Calculations on chalcopyrite ZnSiP2 in I-42d with PBE yield a static k value of 12. As measured, it has a static permittivity of 11.2.

With BLYP, we obtain for double perovskite Ba2MgWO6 in Fm-3m a static k value of 28. Experimentally, it has a static permittivity of 19 (complex perovskite, at microwave frequency).